Calculated properties

rev-vdW-DF2 run on Sr2Cu3Al6(10-10) surface (P-62m, #189), thickness t = 13.4 Å finished: work function = 3.21 eV
PBEsol run on Ag4Zn (C2/m, #12), Cd substituting for Ag, substitution level 1/24 finished: density of states within about 0.4 eV of the Fermi level = 0.274 states/eV per atom
PBEsol run on Fe8Al2Si (C2/m), (100) surface, 5.0 Å film finished: density of states within about 0.2 eV of the Fermi level = 0.898 states/eV per atom, spin polarisation near the Fermi level = -50.78 %, largest spin moment on one atom = 2.514 μB
PBEsol run on Cd4SnS5(100) surface (I4/mmm, #139), thickness t = 7.7 Å finished: electron affinity = 4.57 eV
PBEsol run on ScZn2SbO6 (R3, #146), neutral Zn vacancy defect (site 2 of 2), pure-element reservoirs, 40-atom supercell finished: formation energy = 5.43 eV
rev-vdW-DF2 run on Nb4Mo3Cr (P4/mmm), (110) surface, 11.2 Å film (remark: doubtful: it includes the strain energy of another functional's geometry) finished: surface energy = 2.81 J/m2
PBEsol run on La5AgTe8 (I-4, #82), neutral Te vacancy defect (site 1 of 2), pure-element reservoirs, 28-atom supercell (remark: doubtful) finished: formation energy = 2.23 eV
SevenNet-l3i5 (machine-learned potential) run on Sc2AlSi2 (P4/mbm) finished: elastic constant C44 = 57.58 GPa, Poisson's ratio (Hill average) = 0.291, longitudinal speed of sound in a polycrystal = 6.847 km/s, transverse speed of sound in a polycrystal = 3.715 km/s, elastic Debye temperature = 476.7 K
r2SCAN run on LaIrSiN (P4/nmm, #129), O substituting for N, substitution level 1/8 finished: density of states within about 0.4 eV of the Fermi level = 0.291 states/eV per atom
PET-OMat-S (machine-learned potential) run on MnRuCoGa (F-43m, #216) finished: shear modulus (Hill average) = 93.94 GPa, Young's modulus (Hill average) = 245.3 GPa, elastic constant C11 = 281.3 GPa, elastic constant C12 = 175.1 GPa, elastic constant C44 = 137.6 GPa, Poisson's ratio (Hill average) = 0.306
r2SCAN run on Rh2CuAl3(101) surface (P4/mmm, #123), thickness t = 11.2 Å finished: density of states within about 0.2 eV of the Fermi level = 0.372 states/eV per atom
PBEsol run on VRhNiZn (P4mm, #99) finished: elastic Debye temperature = 416.9 K
PBEsol run on Sn2Ge3SiC2 (Pm, #6) finished: formation energy = 0.56 eV/atom
optB88-vdW run on SnSi4C2Ge3 (Cm, #8), Bi substituting for Si (next to 2 C), substitution level 1/12 finished: density of states within about 0.4 eV of the Fermi level = 0.168 states/eV per atom
HSE06 run on VTaC2 (P3, #143), neutral C self-interstitial, simulation box of 36 atoms finished: density of states within about 0.4 eV of the Fermi level = 0.292 states/eV per atom
r2SCAN run on Cd4S3Se(010) surface (C2/m, #12), thickness t = 3.9 Å finished: surface energy = 0.50 J/m2
PBEsol run on K2NaSbO4 (I-4, #82), neutral Sb vacancy defect, simulation box of 32 atoms finished: net spin moment of the cell = 5 μB, largest spin moment on one atom = 1.151 μB
PBEsol run on Ti6C5O (C2/m, #12), neutral Ti vacancy defect (site 2 of 2), simulation box of 36 atoms finished: density of states within about 0.4 eV of the Fermi level = 0.238 states/eV per atom
PBEsol run on WMoGe2 (P-6m2, #187) finished: bulk modulus = 205 GPa
PET-OMat-S (machine-learned potential) run on PtZn4Co4 (Cm) finished: transverse speed of sound in a polycrystal = 2.127 km/s, elastic Debye temperature = 305.0 K
r2SCAN+SOC run on HfTi3C2N2(110) surface (P4mm, #99), thickness t = 8.7 Å finished: work function = 3.29 eV
HSE06 run on KZnSb (P-6m2, #187), Li substituting for Zn, substitution level 1/8 finished: calculated gap between filled and empty levels = 0.000 eV
PBEsol run on PdAl6Ge2 (P31m, #157) finished: lattice constant a = 6.662 Å, lattice constant c = 3.907 Å
PET-OMat-S (machine-learned potential) run on MnFe8 (I4/mmm, #139) finished: volume = 11.3 Å³/atom